{"compound": "a-HfO2 (6.7 OH/nm²) after the reaction O-H* + Mo(NMe2)4 → O-Mo(NMe2)3* + HNMe2", "system": "H2 adsorbed, in-plane cell area 1.19 nm²", "method": "HSE06-D3(BJ)//r2SCAN+rVV10", "remark": "not checked against measurements; one patch of a glass that a learned potential made; the precursor's own reaction is doubtful", "molecular adsorption energy (negative if bound) [eV]": -0.13}
{"compound": "bare TiN(100)", "system": "reaction InMe3 → C3H8In* + H* (by C-H scission, on the surface's metal atoms; InMe3 = trimethylindium) at a full inhibitor layer of butanethiol (bound by BuSH → C4H9S* + ½ H2; 5.6 per nm²), less one molecule per cell,, 1.78 nm² cell, gas at 10 Pa", "method": "transition-state theory on rev-vdW-DF2//r2SCAN+rVV10", "remark": "not checked against measurements; from a constrained structure, not a true saddle; its electronic state is in doubt; the final products' energy is unknown; the reference layer relaxed to a lower form; with estimated vibrations", "log10 of the net rate per site in s⁻¹, ignoring competing reactions (150 °C)": -29.1, "log10 of the net rate per site in s⁻¹, ignoring competing reactions (250 °C)": -23.9, "log10 of the net rate per site in s⁻¹, ignoring competing reactions (350 °C)": -20.3}